Simulation summary

## Cu(OH)Br in Pbca
r2SCAN+rVV10 results
V/N: 14.7 Å3/atom

## NbRuIn2Sn3 in Cmce
r²SCAN results
E_form: -0.05 eV/atom